{"formula": "ThCd2", "sg": "P6/mmm", "case": "(11-20) face, 10.0 Å film", "xc": "r²SCAN+D3(BJ)-ATM", "electron work function [eV]": 3.90}
{"formula": "Ca2Pd2Bi", "sg": "C2/c", "case": "(100) surface, 19.4 Å film", "xc": "DFT (PBEsol)", "electron work function [eV]": 2.96}
{"formula": "BaPdInSn2", "sg": "I4mm", "case": "(100) surface, 4.8 Å film", "xc": "DFT (PBEsol)", "electron work function [eV]": 3.65}
{"formula": "CuSn2", "sg": "Fm-3m", "case": "(111) face, 11.1 Å film", "xc": "hybrid DFT (HSE06)", "electron work function [eV]": 4.16}
{"formula": "Co2PdSi2", "sg": "P4/mbm", "case": "(100) face, 9.9 Å film", "xc": "r²SCAN+rVV10", "remark": "doubtful: the cells may be in different spin or electronic states, so their differences needn't come from the stated change", "electron work function [eV]": 4.89}
{"formula": "La4PdNi", "sg": "P4/mcc", "case": "(101) face, 4.7 Å film", "xc": "hybrid DFT (HSE06)", "electron work function [eV]": 2.70}
{"formula": "Mg4Cu2Zn", "sg": "R-3m", "case": "(0001) face, 21.1 Å film", "xc": "DFT (r2SCAN)", "electron work function [eV]": 3.28}
{"formula": "TaNbW2", "sg": "P4/mmm", "case": "(110) surface, 6.8 Å film", "xc": "r²SCAN+SOC", "electron work function [eV]": 4.81}
{"formula": "MgHfNiZn", "sg": "F-43m", "case": "(110) surface, 6.7 Å film", "xc": "DFT (LDA)", "electron work function [eV]": 4.25}
{"formula": "TaMo3", "sg": "C2/m", "case": "(100) surface, 4.7 Å film", "xc": "DFT (PBEsol)", "electron work function [eV]": 4.06}
{"formula": "Sb4Te3", "sg": "R-3m", "case": "(11-20) face, 10.8 Å film", "xc": "rev-vdW-DF2", "electron work function [eV]": 4.74}
{"formula": "Mg5Rh6Bi", "case": "(010)-cut slab, about 13 Å thick ({110} on the underlying cubic axes)", "xc": "DFT (LDA)", "electron work function [eV]": 4.49}
{"formula": "Nb2Se", "case": "(100)-cut slab, about 14 Å thick, with Ta for the outermost Nb", "xc": "optB88-vdW", "electron work function [eV]": 3.83}
{"formula": "YbPdZn", "sg": "Pnma", "case": "(001) face, 11.7 Å film", "xc": "N12", "electron work function [eV]": 2.55}
{"formula": "ScZnIn", "sg": "P6_3mc", "case": "(11-20) face, 4.5 Å film", "xc": "DFT (r2SCAN)", "electron work function [eV]": 4.15}
{"formula": "ZrCl", "sg": "P-3m1", "case": "nanosheet, 3 layers", "xc": "HSE03", "electron work function [eV]": 4.46}
{"formula": "Fe8N", "case": "(101)-cut slab, about 8 Å thick, with Co for the outermost Fe", "xc": "DFT (PBEsol)", "electron work function [eV]": 5.12}
{"formula": "TaW", "sg": "Fd-3m", "case": "(311) face, 5.8 Å film", "xc": "HISS", "electron work function [eV]": 3.97}
{"formula": "RhCo", "sg": "P4mm", "case": "(110) face, 5.5 Å film", "xc": "hybrid DFT (HSE06)", "remark": "doubtful: the k-mesh, or the interpolation on it, may be too coarse", "electron work function [eV]": 4.41}
{"formula": "ThNiSi", "sg": "I4_1md", "case": "(110) face, 4.3 Å film", "xc": "DFT (LDA)", "electron work function [eV]": 3.49}
{"formula": "Ca2LaZn2Ga2", "sg": "R-3m", "case": "(11-20) face, 11.1 Å film", "xc": "SG4", "remark": "doubtful: the cells may differ in a second way, such as a distortion that only some of them made, so their differences needn't come from the stated change", "electron work function [eV]": 3.29}
{"formula": "Ca5Mg4Y", "sg": "P4/mmm", "case": "(101) face, 11.4 Å film", "xc": "HSE12s", "electron work function [eV]": 3.05}
{"formula": "Pd2Cu", "sg": "I4/mmm", "case": "(001) face, 11.0 Å film", "xc": "DFT (r2SCAN)", "electron work function [eV]": 5.08}
{"formula": "HfPtSe3Te", "sg": "Cm", "case": "nanosheet, 1 layer", "xc": "DFT (LDA)", "remark": "doubtful", "electron work function [eV]": 4.93}
{"formula": "Ca2Mg3Zn", "sg": "P6_3/mmc", "case": "(10-10) face, 10.6 Å film", "xc": "OFR2", "electron work function [eV]": 3.15}
{"formula": "V4Ru4Ni5", "sg": "I4/m", "case": "(100) face, 4.6 Å film", "xc": "hybrid DFT (HSE06)", "electron work function [eV]": 4.23}
{"formula": "Ta5Mo4Pt", "sg": "P4/mmm", "case": "(101) surface, 12.6 Å film", "xc": "DFT (r2SCAN)", "remark": "doubtful: the cells may differ in a second way, such as a distortion that only some of them made, so their differences needn't come from the stated change", "electron work function [eV]": 3.77}
{"formula": "IrB2", "sg": "Pmmn", "case": "(001) face, 8.0 Å film", "xc": "DFT (PBEsol)", "electron work function [eV]": 4.44}
{"formula": "Mg3La4Co2", "sg": "P2/m", "case": "(110) face, 6.6 Å film", "xc": "DFT (r2SCAN)", "electron work function [eV]": 2.68}
{"formula": "Sc2In3GaN6", "sg": "C2/m", "case": "(100) face, 9.6 Å film", "xc": "EV93", "remark": "doubtful", "electron work function [eV]": 3.50}
{"formula": "Hf2IrSi2", "sg": "P4/mbm", "case": "(100) face, 12.4 Å film", "xc": "DFT (LDA)", "electron work function [eV]": 4.16}
{"formula": "TiW2Mn", "case": "(110)-cut slab, about 9 Å thick, with Nb for the outermost Ti", "xc": "DFT (PBEsol)", "electron work function [eV]": 4.75}